First-principles data

Task: estimate the HSE06 result for ZnBe3Te4 (P-43m).
Answer: average volume per atom 24 Å³ per atom